Compound & Case & Method & Remark & Result \\
\hline
α-cristobalite SiO2(101) with 4.9 single Si-OH groups per nm² & reaction O-SiH3* + H2O2 → O-SiH2(OH)* + H2O (oxidant's insertion; following O-H* + SiH3(NiPr2) → O-SiH3* + HNiPr2; the grafted Si is bonded to one O of the surface), cell cross-section 1.63 nm² parallel to the surface & rev-vdW-DF2//r²SCAN+rVV10 & not checked against measurements & activation energy from an intermediate 1.43 eV; ETS relative to separated reactants -0.10 eV; reverse activation energy from an intermediate 5.15 eV \\
pristine Mo(110) surface & reaction Ru(dmbd)(CO)3 → Ru(dmbd)(CO)2* + CO* (dissociative adsorption; dmbd = 2,3-dimethylbutadiene), cell cross-section 1.12 nm² parallel to the surface & r²SCAN+rVV10 & this method missed its lab check on barriers & energy barrier measured from the adsorbed state 0.38 eV; ETS relative to separated reactants -5.22 eV; reverse activation barrier Ea(rev) 0.36 eV \\